{"compound": "bare Ru(0001) versus amorphous Si3N4 with surface densities of 4.3 nm⁻² NH2 and 4.3 nm⁻² NH", "system": "initial uptake of tricarbonyl(2,3-dimethylbutadiene)ruthenium after the inhibitor trimethoxy(propyl)silane (100 Pa; a full layer wherever it stays), at 10 Pa precursor", "method": "transition-state theory on r2SCAN+rVV10 (no better than guessing on published processes)", "remark": "this method missed its lab check on sticking probabilities; first steps on ideal surfaces, not a film's selectivity; one patch of a glass that a learned potential made; the slab has a lower form; this approach missed its lab check on selectivity; uptake on Ru(0001) may be too high", "log10 uptake rate on Ru(0001) minus log10 uptake rate on Si3N4 at 150 °C": -0.9, "log10 uptake rate on Ru(0001) minus log10 uptake rate on Si3N4 at 250 °C": -1.2, "log10 uptake rate on Ru(0001) minus log10 uptake rate on Si3N4 at 350 °C": -1.4}
{"compound": "an isolated pair of neutral Co and Mo atoms", "system": "lowest electronic state found, relative to the separate atoms", "method": "scalar-relativistic PBE0", "remark": "not checked against measurements", "energy relative to the separated atoms at R = 0.6 Å [eV]": 994.3, "energy relative to the separated atoms at R = 0.7 Å [eV]": 533.1, "energy relative to the separated atoms at R = 0.8 Å [eV]": 296.2, "energy relative to the separated atoms at R = 0.9 Å [eV]": 171.0, "energy relative to the separated atoms at R = 1 Å [eV]": 100.9, "energy relative to the separated atoms at R = 1.1 Å [eV]": 59.61}
{"compound": "the gas-phase reaction Si(CH3)3(OCH3) + SiH(OSiH3)3 → Si(CH3)3(Si(OSiH3)3) + CH3OH", "system": "second reactant: a molecular model of a hydride; surface modeled: silica", "method": "ωB97X-D3(BJ)", "internuclear separation of the reacting Si–O bond in the first reactant [angstrom]": 1.66, "Mayer bond order in reactant 1 of the Si–O bond involved in the reaction": 1.12, "Hirshfeld charge q_Si in reactant 1 [e]": 0.43, "separation between the H and Si atoms of the second reactant's reacting bond [angstrom]": 1.47, "BO_Mayer(H–Si) of the reacting bond in reactant 2": 0.97}
{"compound": "Si", "system": "interstitial hydrogen atom, charge -1, C3v symmetry, local vibrational mode: the 2nd highest of 2, a bend or wag of H across its bond to Si, 2-fold degenerate", "method": "r2SCAN meta-GGA", "remark": "may depend on the cell's size and k-points", "proportion of the vibrational mode's kinetic energy localised on the hydrogen of the defect": 0.97}
{"compound": "the gas-phase dissociation PdOF⁺ → PdO + F⁺", "method": "ωB97M-V//ωB97X-D3(BJ)", "remark": "not checked against measurements", "reaction energy for dissociation at 0 K [eV]": 9.99}
{"compound": "neutral complex [Cu(H2P2O7)(H2O)5] in water", "system": "octahedral, doublet, ligand bound by 1 phosphoryl O, protonated at phosphoryl O ×2; ligand, in any protonation state: pyrophosphate", "method": "ωB97M-V/SMD//B3LYP-D4 with no outer waters", "HOMO energy [eV]": -10.624, "LUMO eigenvalue (state may have diffuse character) [eV]": -0.758, "Gibbs energy of solvation in a continuum solvent [kJ/mol]": -298.2, "molecular dipole moment [D]": 27.74}
{"compound": "Pca2₁ ZrO2 with In on 12.5% and Ta on 12.5% of the cation sites", "system": "no applied stress, random alloy modelled by one Zr24In4Ta4O64 SQS, single-domain, axis convention: 1 the longest axis, 3 parallel to P on the fluorite-referenced branch", "method": "r2SCAN meta-GGA", "remark": "not checked against measurements", "stiffness tensor element c44 [GPa]": 82, "stiffness tensor element c55 [GPa]": 72, "stiffness tensor element c66 [GPa]": 111}
{"compound": "low-density amorphous InGaZnO4 (4.75 g/cm³)", "system": "O atom (of a hydroxyl; neighbours In at 2.23 Å (which has 5 O), In at 2.26 Å (5 O), Zn at 2.37 Å (4 O); H at 0.966 Å; 0.97 Å from the defect) at interstitial H (charge +1; as a hydroxyl; nearest metals In at 2.7 Å, In at 2.8 Å, Zn at 2.9 Å, In at 3.2 Å and In at 3.6 Å)", "method": "LAK with a full core hole on r2SCAN geometries", "remark": "such values missed their lab check; a learned potential made the glass; includes a lasting rearrangement of the glass", "chemical shift of the O K absorption edge onset vs. the same atom with the defect absent [eV]": 1.92, "defect-induced shift of the same atom's O K-edge absorption centroid [eV]": 0.77}
{"compound": "isolated neutral C–Zn diatomic system", "system": "energy: CM frame, scattering: classical, potential: repulsive part, state: lowest found", "method": "scalar-relativistic Hartree-Fock", "remark": "not checked against measurements", "momentum-transfer cross section at 100 eV [Å²]": 2.06, "momentum-transfer cross section at 300 eV [Å²]": 1.12, "momentum-transfer cross section at 1000 eV [Å²]": 0.534, "momentum-transfer cross section at 3000 eV [Å²]": 0.220}
{"compound": "gaseous (CH3)2SiNSi(CH3)3", "method": "ωB97M-V//ωB97X-D3(BJ)", "remark": "not checked against measurements", "first adiabatic ionization energy [eV]": 7.75}
{"compound": "MgO", "system": "titanium at the magnesium position, net charge +2 e", "method": "r2SCAN meta-GGA", "remark": "such values missed their lab check", "ΔEB(O 1s) relative to the perfect crystal (initial state, mean of 6 atoms 2.0 Å from the defect centre) [eV]": 1.84}
{"compound": "isolated neutral Cd–W diatomic system", "system": "pair energy minus the sum of the isolated-atom energies, lowest state found", "method": "scalar-relativistic LDA", "remark": "not checked against measurements; lacks spin-orbit coupling, which matters here", "energy relative to the separated atoms at R = 1.1 Å [eV]": 164.6, "energy relative to the separated atoms at R = 1.2 Å [eV]": 106.6, "energy relative to the separated atoms at R = 1.3 Å [eV]": 69.75, "energy relative to the separated atoms at R = 1.4 Å [eV]": 46.14, "energy relative to the separated atoms at R = 1.5 Å [eV]": 30.72, "energy relative to the separated atoms at R = 1.6 Å [eV]": 20.30}